formula	symmetry	case	method	remark	result
SrLaCuTe3(010) slab	#11	6.6 Å slab	r2SCAN	-	ionization energy 4.38 eV
SrPbHf2O6	#44	neutral V_O defect (site 2 of 3), 30-atom cell, chemical potentials of the pure elements	r2SCAN-L	doubtful: it includes the strain energy of another functional's geometry	defect formation energy 6.08 eV
double perovskite Ca2ScSbO6	-	Bi_Sb defect, site fraction 1/4	LDA	doubtful: it includes the strain energy of another functional's geometry	substitution energy 2.95 eV
Y3Ru2Ni	#123	neutral V_Y defect (14-fold site), 24-atom cell, chemical potentials of the pure elements	r2SCAN+rVV10	doubtful: a label or description may not fit the structure that was computed	defect formation energy 5.52 eV
ZrMnZn3Cu	#160	-	PET-OMat-S (machine-learned potential)	-	transverse speed of sound in a polycrystal 2.633 km/s; elastic Debye temperature 354.8 K
Mg4AlNbO8	#216	neutral V_Nb defect, 56-atom cell, chemical potentials of the pure elements	MACE-MPA-0 (machine-learned potential)	-	defect formation energy 15.64 eV
TiAuAl	#107	Si_Al defect, site fraction 1/9	AM05	doubtful: it includes the strain energy of another functional's geometry	substitution energy 0.09 eV
Hf6CoP2	#157	Mo_Hf defect (14-fold site), site fraction 1/18	HSE06	-	density of states within about 0.4 eV of the Fermi level 0.445 states/eV per atom
Sr3SSe2(010) slab	#71	6.1 Å slab	BLYP	doubtful: it includes the strain energy of another functional's geometry	surface energy 0.24 J/m2
LaRhGeO	P4/nmm	(100) surface, 10.3 Å film	PBEsol+DMFT	-	largest lasting moment of a d shell in the paramagnet 0.049 μB; largest instantaneous moment of a d shell 1.198 μB; mass enhancement of the quasiparticles 1.048
InGa6P2N2Sb3	#8	-	LDA	doubtful: it includes the strain energy of another functional's geometry	energy of mixing from InGa6P4Sb3 and InGa6N4Sb3 in the Cm structure 54.40 meV/atom
Hf5NbRh4	P4/mmm	-	vdW-DF2	doubtful: it includes the strain energy of another functional's geometry	energy of formation -0.65 eV/atom
YPt2Zn	#123	neutral V_Y defect, 32-atom supercell	PBEsol	-	mean outward shift of the defect site's first shell of neighbours 0.008 Å; largest shift of a host atom 0.480 Å
W2GeSi3(010) slab	#71	7.9 Å slab	PBEsol	-	density of states within about 0.2 eV of the Fermi level 0.595 states/eV per atom
Po(311) slab	#221	11.9 Å slab	r2SCAN+SOC	-	density of states within about 0.2 eV of the Fermi level 0.539 states/eV per atom
In2Si2O7	C2/m	Pd substituting for In, 1 in 6	r2SCAN	-	calculated widest gap near the Fermi level 1.091 eV; calculated gap between filled and empty levels 0.959 eV
Pd2Au2Bi	-	(100)-cut slab, thickness ≈ 14 Å, indices referred to the ordered cell	PBEsol	-	work function 4.88 eV
half-Heusler TiRhSb	-	-	r2SCAN	-	energy of formation -0.95 eV/atom
KRbNaIrBr6	#8	-	PBEsol	-	density 4.198 g/cm³; mean distance to the nearest neighbour 2.714 Å; mean distance from Rb to its 9 nearest neighbours 3.586 Å; mean distance from K to its 9 nearest neighbours 3.551 Å
LuBiO3	#62	Sb_Bi defect, 25% Sb-doped	HSE06	-	lattice constant a 6.175 Å; lattice constant b 8.256 Å; lattice constant c 5.649 Å; mean distance from the doped site to its 3 nearest neighbours 2.020 Å; change in volume per atom -0.451 %
Ni2CuSn	#47	-	PBEsol	-	bulk modulus 171 GPa
Hf2Nb2WC5	R3m	O substituting for C (next to 3 Hf and 3 W), 1 in 20	TM	doubtful: it includes the strain energy of another functional's geometry	substitution energy -2.93 eV
SrGaAlSe4	P4/nbm	(101) surface, 9.6 Å film	HSE06	-	calculated smallest direct gap 2.923 eV
orthorhombic CaTiO3	#62	Co_Ca defect, site fraction 1/8	PBEsol	-	net spin moment of the cell 3 μB; largest spin moment on one atom 2.289 μB
FeCo6Ni2	#71	-	PBEsol	-	volume 10.5 Å³/atom
TaRhAl2	#123	-	SOGGA	-	calculated band gap 0.00 eV
Li2MgCoF6	R3	neutral Li vacancy (3-fold site), 40-atom cell	PBEsol	-	calculated gap between filled and empty levels 0.000 eV
ScMnGe	#139	-	PBEsol	-	elastic constant C13 75.82 GPa; elastic constant C33 194.2 GPa; elastic constant C44 66.55 GPa; largest spin moment on one atom 1.886 μB; Poisson's ratio (Hill average) 0.254; longitudinal speed of sound in a polycrystal 5.852 km/s
CsHgFCl2(010) slab	#11	11.2 Å slab	HSE06	-	ionization energy 7.11 eV
Hf4ZrS4Se6	#8	two-dimensional (2D) nanosheet, 1-layer slab	r2SCAN+D3(BJ)	-	mean distance to the nearest neighbour 2.591 Å; height between the outermost atoms 3.268 Å; lattice constant a 3.725 Å; lattice constant b 32.13 Å
Ti2Mo	#139	Hf_Ti defect, site fraction 1/18	optB88-vdW	-	density of states within about 0.4 eV of the Fermi level 1.450 states/eV per atom
xenotime-type HoAsO4(110) slab	-	10.0 Å slab	PBEsol	-	net moment 0.67 μB/atom